compound	space group	system	functional	remark	mean lattice thermal conductivity at 300 K with a single isotope of each element [W/(m K)]
Si3GeC4	P-43m	-	PBEsol	doubtful: two programs disagree under PBEsol	279.6
MgZnO2	R3m	at 10 GPa	PBEsol	doubtful: two programs disagree under PBEsol	45.66